First-principles data

* 4H-SiC (P63mc), Sr on Si's site, on the 2a site with 4 C neighbours at a mean 1.88 Å: r²SCAN shortest Sr–C bond length, q = -1 2.29 angstrom, off-centre displacement of the Sr atom at charge -1 0.19 angstrom, shortest Sr–C bond length, q = -2 2.32 angstrom, off-centre displacement of the Sr atom at charge -2 0.03 angstrom